Calculated properties

## bond cleavage in CH3OH* to yield CH2OH* and H* on Mo(110) with an acetylacetonate adlayer of 2.3 ligands nm⁻², 1.75 nm² cell, acac: acetylacetonate
r²SCAN+rVV10//rev-vdW-DF2 results
remark: the same calculation in rev-vdW-DF2 missed its lab check on clean surfaces' barriers; the layer has a lower arrangement that the search missed; the barrier may be too high, as the path starts above the reactants' lowest state; the clean surface's cell may differ in width
energy of the transition state less that on the clean surface, both relative to the gas: 0.29 eV